With r²SCAN+rVV10, we obtain for P-6m2 MoP(10-11) on Fm-3m Mg2Sn(111) a shortest distance across the interface of 2.51 Å and an interface dipole Δ of 1.24 eV.